Calculated properties

crystal; space group; system; functional; surface formation energy [J/m^2]
GeSi7; P-43m; (310) surface; r2SCAN meta-GGA; 1.51
P4O3S6; P2_1/m, No. 11; (0 1 1) facet; r2SCAN+D4; 0.11
Pt7Cu; Fm-3m, No. 225; (3 3 1) facet; r2SCAN meta-GGA; 1.99
full-Heusler Li2TlBi; -; (1 1 0) facet; r2SCAN meta-GGA; 0.39
Zn5In2Te8; P2, No. 3; (0 2 1) facet; r2SCAN+rVV10; 0.47
chalcopyrite ZnGeP2; I-42d; (001) surface; r2SCAN meta-GGA; 1.00
Ni5In; P6/mmm; (10-10) surface; r2SCAN meta-GGA; 1.74
KCl5; P-1, No. 2; (1 1 0) facet; r2SCAN+rVV10; 0.17
MgAl10O16; R3m, No. 160; (0001) facet; r2SCAN+rVV10; 1.47
Cr3NbS8; R-3m, No. 166; (11-23) facet; r2SCAN meta-GGA; 0.35
Ti6GeN; R-3m, No. 166; (11-20) facet; r2SCAN meta-GGA; 2.36
MnTl3; P4_2/mnm, No. 136; (1 1 1) facet; r2SCAN meta-GGA; 0.49